Pt3ZrTeSe7 (P3m1), -3% uniaxial strain along [11-20] by r²SCAN+D3(BJ) → mean transverse normal strain 1.381 %